Computed values

With LAK on r²SCAN geometries, we obtain for a Ga atom (bonded to 4 O; 3.36 Å from the defect) at an O vacancy (charge +2; the missing O was bonded to 4 Zn; nearest metals Zn at 2.3 Å, Zn at 2.5 Å, Zn at 2.7 Å, Zn at 2.7 Å and Ga at 3.3 Å) in amorphous Ga-Zn oxide (Ga:Zn = 1:1) (remark: such values missed their lab check; a learned potential made the glass) a ⁷¹Ga quadrupolar coupling constant C_Q of -8.6 MHz.

With HSE, we obtain for a Ti-on-Y substitution in cubic yttrium(III) oxide (charge 0, spin 1/2, on the Y site with 6 O at a mean 2.28 Å, about S6 symmetry, nucleus: Ti with 6 O at 2.14 to 2.16 Å, part of the defect and with the most spin) (remark: transition-metal guests' couplings missed their lab check; much of the isotropic part may be the PAW potential's error; the orbital term is left out, and may be large) a smallest-magnitude principal value of the ⁴⁷Ti hyperfine tensor of 1.23 MHz, a ⁴⁷Ti principal hyperfine coupling constant (intermediate in magnitude) of 50.9 MHz, a ⁴⁷Ti hyperfine matrix eigenvalue with the largest absolute value of 50.9 MHz and a core contribution to A_iso(⁴⁷Ti) of 60.9 MHz.

Calculations on an O atom (neighbours Ga at 1.98 Å (which has 5 O), In at 2.11 Å (6 O), In at 2.16 Å (6 O), In at 2.19 Å (6 O)) in amorphous In-Ga oxide (In:Ga = 2:1) (defect-free, quenched sample 5, 1 eV broadening, energy scale calibrated to ZnO's measured peak) with r²SCAN with a full core hole (remark: not checked against measurements; a learned potential made the glass) yield a maximum cross-section σ_max of the 1st of 3 O K-edge absorption peaks of 1.28 Mb, a peak absorption cross section at the oxygen K edge (2nd peak out of 3) of 0.81 Mb and a photoabsorption cross-section σ at the 3rd of 3 O K-edge peaks of 0.77 Mb.

Calculations on a H–N defect pair (H(i)–N(O)) in theta-aluminium oxide (C2/m, monoclinic) (charge 0, at a 3-fold site of O, Cs symmetry) with r²SCAN yield a H-N bond distance at the defect site of 1.011 angstrom, a H···O distance from the defect H atom to the nearest acceptor it points toward of 2.221 angstrom and a total spin magnetic moment of 0 μ_B.

With HSE, we obtain for a Cr-on-Hf substitution in HZO (Pc, monoclinic) (polar orthorhombic phase, Hf and Zr in alternate (001) planes, charge -2, spin 2, about C1 symmetry, nucleus: Zr with 7 O at 2.05 to 2.24 Å, 3.39 Å from the atom with the most spin) (remark: not checked against measurements) a quadrupolar coupling constant of ⁹¹Zr of -20.6 MHz and a quadrupolar asymmetry parameter ηQ of 0.30.

With r²SCAN with HSE06 band edges, we obtain for a Ta-on-Zn substitution in orthorhombic MgZnO2 (Pmc2_1, orthorhombic) (an ordered alloy) (remark: a further charge may be stable) a lowest stable defect charge state of 1 e.

Calculations on an O atom (neighbours Ga at 1.86 Å (which has 4 O), In at 2.03 Å (4 O), Zn at 2.07 Å (4 O); 2.88 Å from the defect) at an O vacancy (charge +2; the missing O was bonded to 4 In; nearest metals In at 2.2 Å, In at 2.5 Å, In at 2.6 Å, In at 2.7 Å and In at 3.1 Å) in amorphous mixed oxide of indium, gallium and zinc in the atomic proportions 3:1:1 (1 eV broadening, energy scale calibrated to ZnO's measured peak) with LAK with a full core hole on r²SCAN geometries (remark: such values missed their lab check; a learned potential made the glass) yield an O K-edge onset energy (σ = 0.25 Mb) of 530.61 eV, a centre of gravity of the oxygen K-edge X-ray absorption spectrum over 528–548 eV of 538.42 eV, a X-ray absorption peak energy Ep (O K edge, 1st of 4 peaks) of 530.8 eV, an O K-edge absorption peak energy (2nd of 4 peaks) of 535.4 eV, an O K-edge XANES peak position (peak 3 of 4) of 538.8 eV and an O K-edge XAS peak position (4th of 4 peaks) of 541.5 eV.

With PBE0-D3(BJ)/SMD//B3LYP-D4, we obtain for the aqueous cleavage of the Si-O bond of SiF3-OSiH3 (a cluster model of SiO2) by OH⁻ (2 further explicit waters, etchant at 1 mol/L, associative path) (remark: this method missed its lab check) a Gibbs energy of activation at 25 °C taken as the largest increase from the reactants or any preceding minimum of 69.2 kJ mol⁻¹ and a log10 of the Eyring rate constant per bond (s⁻¹) at 25 °C and 1 M etchant of 0.7.